Calculated properties

Calculations on NaOsF6 (space group R-3m, No. 166) with HSE06 (remark: doubtful: two programs disagree under PBEsol) yield a mean Na-site bond distance (CN = 12) of 2.849 Å.